DFT results

According to rev-vdW-DF2, the reaction Co(tmeda)Cl* → CoCl* + tmeda* on Co/Si-terminated CoSi(100) (tmeda: tetramethylethylenediamine) has a transition-state Co–N bond length for the bond being broken of 3.87 Å, a magnitude of the imaginary vibrational wavenumber at the saddle point, slab kept rigid of 59 cm⁻¹ and a total net Bader charge of the adsorbed species in the TS geometry of -0.63 e.